Simulation summary

[r2SCAN] ZnTaO₃ in #2: net magnetic moment μ = 0.0 μB/atom
[r2SCAN+rVV10] Ba2InSbS5 in Pnma: net magnetic moment μ = 0.0 μB/atom
[HSE06] LiCdFeF6 in P-31c (remark: the magnetic order is undecided): net magnetic moment μ = 0.0 μB/atom
[r2SCAN] CoBe3 in Fm-3m (remark: the magnetic order is undecided): net magnetic moment μ = 0.0 μB/atom
[r2SCAN] Zr₇Ir₃ in #186: net magnetic moment μ = 0.0 μB/atom
[r2SCAN+U] MnGa2F6 in Pnma: net magnetic moment μ = 0.0 μB/atom
[r2SCAN] BaSrY₄O₈ in #26: net magnetic moment μ = 0.0 μB/atom
[r2SCAN] Mg₂B₂O₅ in #2: net magnetic moment μ = 0.0 μB/atom
[r2SCAN+rVV10] norbergite (Mg₃SiO₄F₂): net magnetic moment μ = 0.0 μB/atom
[r2SCAN] B₂O₃-II: net magnetic moment μ = 0.0 μB/atom
[r2SCAN] Fe₅Ir₃ in #65: net magnetic moment μ = 2.3 μB/atom
[r2SCAN] Cr₂Ga in #139: net magnetic moment μ = 0.0 μB/atom
[r2SCAN] HoCu4Al8 in I4/mmm (remark: 4f moments left out): net magnetic moment μ = 0.0 μB/atom
[r2SCAN] FeNiPt2 in P4/mmm: net magnetic moment μ = 1.3 μB/atom
[r2SCAN] Cs₂KAsF₆ in #225: net magnetic moment μ = 0.0 μB/atom
[r2SCAN] olivine-type Mg₂SiS₄: net magnetic moment μ = 0.0 μB/atom